DFT results

Q: What does PBEsol give for barium-doped Hf₀.₅Zr₀.₅O₂ in the polar Pca2_1 phase, Ba on 3.12% of cation sites with compensating V_O on 1.56% of O sites (clamped to the polar phase's (111) plane at +3% biaxial strain, in its own lowest orientation, one quasi-random Zr16Hf15BaO63 cell) (remark: not checked against measurements)?
A: The shortest axis of the pseudocubic unit cell is 5.105 angstrom, the intermediate axis length of the pseudocubic unit cell is 5.130 angstrom and the longest pseudocubic lattice parameter is 5.330 angstrom.

Task: estimate the PBEsol result for monoclinic P21/c Hf₀.₅Zr₀.₅O₂ co-doped with Zn (3.12%) and W (3.12%) on the cation sublattice (stress-free, one quasi-random Hf15Zr15ZnWO64 cell) (remark: not checked against measurements).
Answer: shortest axis of the pseudocubic unit cell 5.104 angstrom, intermediate axis length of the pseudocubic unit cell 5.182 angstrom and longest pseudocubic lattice parameter 5.275 angstrom

Task: estimate the LDA result for antipolar orthorhombic Pbca HfO₂ with a strontium cation fraction of 6.25% and a compensating oxygen-vacancy concentration of 3.12% of O sites (clamped to the polar phase's (001) plane at +2% biaxial strain, in its own lowest orientation, one quasi-random Hf30Sr2O62 cell) (remark: not checked against measurements).
Answer: shortest axis of the pseudocubic unit cell 4.918 angstrom, intermediate axis length of the pseudocubic unit cell 5.081 angstrom and longest pseudocubic lattice parameter 5.311 angstrom

Q: What does PBEsol give for La-P co-doped Pbcn HfO₂ (3.12 cat.% La, 3.12 cat.% P) (stress-free, one quasi-random Hf30LaPO64 cell) (remark: not checked against measurements)?
A: The shortest axis of the pseudocubic unit cell is 4.944 angstrom, the intermediate axis length of the pseudocubic unit cell is 5.198 angstrom and the longest pseudocubic lattice parameter is 5.702 angstrom.

Q: What does r²SCAN give for antipolar orthorhombic (Pbca) Hf0.5Zr0.5O2 with Mg on 6.25% of the cation sites and Nb on 12.5% of the cation sites (stress-free, one quasi-random Hf13Zr13Nb4Mg2O64 cell) (remark: not checked against measurements)?
A: The shortest axis of the pseudocubic unit cell is 4.999 angstrom, the intermediate axis length of the pseudocubic unit cell is 5.061 angstrom and the longest pseudocubic lattice parameter is 5.225 angstrom.

Q: What does LDA give for monoclinic Hf₀.₇₅Zr₀.₂₅O₂ (P21/c) alloyed with Si at 6.25% of the metal sites (stress-free, one quasi-random Hf23Zr7Si2O64 cell) (remark: not checked against measurements)?
A: The shortest axis of the pseudocubic unit cell is 5.064 angstrom, the intermediate axis length of the pseudocubic unit cell is 5.072 angstrom and the longest pseudocubic lattice parameter is 5.271 angstrom.

Task: estimate the LDA result for orthorhombic antipolar Hf₀.₅Zr₀.₅O₂ (space group No. 61, Pbca) containing yttrium on 9.38% and vanadium on 9.38% of its cation sites (stress-free, one quasi-random Hf13Zr13Y3V3O64 cell) (remark: not checked against measurements).
Answer: shortest axis of the pseudocubic unit cell 4.955 angstrom, intermediate axis length of the pseudocubic unit cell 5.013 angstrom and longest pseudocubic lattice parameter 5.180 angstrom

Task: estimate the r²SCAN result for orthorhombic antipolar ZrO₂ (space group No. 61, Pbca) containing scandium on 3.12% and vanadium on 3.12% of its cation sites (stress-free, one quasi-random Zr30ScVO64 cell) (remark: not checked against measurements).
Answer: shortest axis of the pseudocubic unit cell 5.033 angstrom, intermediate axis length of the pseudocubic unit cell 5.090 angstrom and longest pseudocubic lattice parameter 5.258 angstrom

Task: estimate the r2SCAN+rVV10 result for Ga:Hf₀.₇₅Zr₀.₂₅O₂ in the non-polar Pbcn phase, with Ga on 6.25% of cation sites and compensating V_O on 1.56% of O sites (stress-free, one quasi-random Hf23Zr7Ga2O63 cell) (remark: not checked against measurements).
Answer: shortest axis of the pseudocubic unit cell 4.927 angstrom, intermediate axis length of the pseudocubic unit cell 5.176 angstrom and longest pseudocubic lattice parameter 5.649 angstrom

Q: What does r2SCAN+rVV10 give for tetragonal (P42/nmc) Hf0.5Zr0.5O2 with Mg on 3.12% of the cation sites, compensating vacancies on 1.56% of the O sites and uncompensated vacancies on 1.56% of the O sites (stress-free, one quasi-random Zr16Hf15MgO62 cell) (remark: not checked against measurements)?
A: The shortest axis of the pseudocubic unit cell is 5.062 angstrom, the intermediate axis length of the pseudocubic unit cell is 5.067 angstrom and the longest pseudocubic lattice parameter is 5.168 angstrom.

Q: What does r²SCAN give for strontium-doped Hf₀.₅Zr₀.₅O₂ in the polar Pca2_1 phase, Sr on 3.12% of cation sites with compensating V_O on 1.56% of O sites (clamped to the polar phase's (001) plane at +1% biaxial strain, in its own lowest orientation, one quasi-random Zr16Hf15SrO63 cell) (remark: not checked against measurements)?
A: The shortest axis of the pseudocubic unit cell is 5.038 angstrom, the intermediate axis length of the pseudocubic unit cell is 5.108 angstrom and the longest pseudocubic lattice parameter is 5.331 angstrom.

Task: estimate the r²SCAN result for polar o-ZrO₂ with 12.5% of the cations replaced by Ce (clamped to the polar phase's (001) plane at +2% biaxial strain, in its own lowest orientation, one quasi-random Zr28Ce4O64 cell) (remark: not checked against measurements).
Answer: shortest axis of the pseudocubic unit cell 5.066 angstrom, intermediate axis length of the pseudocubic unit cell 5.226 angstrom and longest pseudocubic lattice parameter 5.429 angstrom